Calculated properties

| crystal | system | functional | smallest-magnitude principal value of the ¹⁴N hyperfine tensor [MHz] | ¹⁴N HFC principal value A_ii (second largest in magnitude) [MHz] | largest-magnitude principal component of the nitrogen-14 hyperfine interaction [MHz] | core polarisation term of the ¹⁴N isotropic HFCC [MHz] |
|---|---|---|---|---|---|---|
| AlN | Li_Al-Mg_Al associate, charge 0, spin 3/2, about Cs symmetry, nucleus: N with 3 Al at 1.89 to 1.92 Å and 1 Li at 2.12 Å, 3.46 Å from the atom with the most spin, mean of 2 alike | HSE06 | -5.20 | -5.30 | 29.4 | -11.4 |